{"compound": "monoclinic zirconium(IV) oxide", "space_group": "P2₁/c", "system": "complex of a missing O atom and Y replacing Zr, q = 0, S = 1/2, 3-fold coordinated O site with a mean Zr–O distance of 2.09 Å, approximate C1 symmetry", "method": "DD-PBE0 on HSE06 geometries", "total spin population on the O atoms [electrons]": 0.30, "total spin population on the Y atoms [electrons]": 0.14, "total spin population on the Zr atoms [electrons]": 0.55}
{"compound": "transition state for diffusion of H into the Si-terminated hexagonal MoSi2(10-11) surface", "system": "H coverage 1.4 atoms/nm², between the most stable surface site and the most stable subsurface site up to 2.15 Å deep", "method": "rev-vdW-DF2", "ν_⊥(H) (lower of two modes perpendicular to the path, fixed host) [cm-1]": 509, "H local vibrational mode (LVM) frequency, higher of two normal to the migration path, host frozen [cm-1]": 1032}
{"compound": "clean CoSi₂(111) surface with Si–Co–Si trilayer termination", "system": "N atom (bonded to 2 N, and to Co of the surface) of intact adsorbed benzotriazole, surface coverage 0.91 nm⁻²", "method": "r2SCAN on r2SCAN+rVV10 geometries", "Bader atomic charge q(N) in the electronic ground state [e]": -0.18, "N Bader charge (core-hole state, incl. hole charge) [e]": -0.52, "adsorbate Bader electron gain in the core-hole state (overstates charge transfer)": 1.08}
{"compound": "AlAs(110) (clean surface)", "system": "reaction As(CH3)3(g) → As(CH3)2* + CH3* (dissociative adsorption; As(CH3)2 goes to the As atom and CH3 to the Al atom) at two bonded surface atoms (bare Al and bare As), in-plane supercell area of 1.36 nm²", "method": "RPBE//r2SCAN+rVV10", "remark": "not checked against measurements", "reactant adsorption energy (negative if bound) [eV]": -0.42, "reaction energy ΔE (separated reactants → product) [eV]": -0.05}
{"compound": "reaction Al(CH3CH(CH2)CH3)2(Cp)* → Al(CH3CH(CH2)CH3)2* + (Cp)* on Al/Cu-terminated η2-CuAl(001) (axes b < c < a)", "method": "harmonic transition-state theory on rev-vdW-DF2", "remark": "this method missed its lab check on barriers", "log10 of the reverse rate constant in s⁻¹ at 300 °C, per site at unit coverages": 7.1, "log10 of the reaction probability per incident gas molecule at 300 °C": 0.0}
{"compound": "a Si dangling bond (backed by two N and one O) with added O near the interface of Si2N2O on Si(001)", "system": "3.4 Å into the amorphous Si2N2O from interface 2", "method": "HISS", "remark": "one site in one model; the site was built around H, so may be tight; a lower structure may be missing; the passivant also bonds to other atoms; not checked against measurements", "energy gain on capture of a free O atom (positive if bound) without change of the charge state -1 [eV]": 8.11, "oxygen binding energy referenced to the free atom for a Fermi level at the silicon valence band edge (positive when bound) [eV]": 4.26, "dissociation energy to release a free O atom with the Fermi level at midgap of Si (positive if bound) [eV]": 5.66, "binding energy relative to an isolated O atom with the Fermi level at the Si conduction band minimum (positive = bound) [eV]": 7.07}
{"compound": "metathesis reaction NbH₃Cl₂ + AlH₃ → NbH₄Cl + AlH₂Cl in the gas phase", "method": "PBE0-D3(BJ)//ωB97X-D3(BJ)", "remark": "not checked against measurements", "reaction enthalpy ΔH_r (298 K) [kJ mol⁻¹]": 49.2}
{"compound": "o-ZrO₂ (Pca2_1) anion-codoped with N (1.56% of the anion sites) and H (1.56% of the anion sites)", "system": "stress: 0, cell: Zr₃₂O₆₂NH, polarization switching: homogeneous, path: via tetragonal", "method": "HSE06 on r2SCAN+rVV10 geometries", "calculated band gap (at the transition state) [eV]": 5.17}